{"compound": "amorphous phase of In-Ga-Zn-O with 1:2:1 cation stoichiometry", "system": "Zn atom (bonded to 4 O; 3.53 Å from the defect) at an O vacancy (charge 0; the missing O was bonded to 3 Ga; nearest metals Ga at 1.5 Å, Ga at 1.7 Å, Ga at 2.6 Å, Ga at 3.4 Å and Zn at 3.4 Å)", "method": "r2SCAN", "remark": "not checked against measurements; a learned potential made the glass; with the core hole its sign may differ", "initial-state Zn 1s binding-energy shift (relative to its element's mean in the defect-free film) [eV]": 0.26, "initial-state Zn 1s binding-energy shift (relative to the same atom without the defect) [eV]": 0.10}
{"compound": "gaseous SiO(OH)⁺", "system": "singlet, cation of: hydroxooxosilicon", "method": "ωB97X-D3(BJ)", "zero-point energy [eV]": 0.444}
{"compound": "supported Mo_6 cluster on 1L PtSe2 (1T polytype)", "system": "without surface reaction", "method": "HSE06+D3(BJ)//r²SCAN+rVV10", "remark": "the same calculation in r2SCAN+rVV10 missed its lab check; a larger cell may hold a lower, longer shape; rests on an intact structure that is metastable against reacting with the surface; the flat form isn't level", "energy of the heaped or upright form less the flat-lying form [eV]": -1.17}
{"compound": "gas-phase dissociation MoCl(NCMe)2⁻ (rearranged) → Mo(NCMe)2⁻ + Cl", "system": "NCMe: acetonitrile", "method": "ωB97M-V//ωB97X-D3(BJ)", "remark": "not checked against measurements; spin-contaminated", "dissociation energy at 0 K [eV]": 5.89}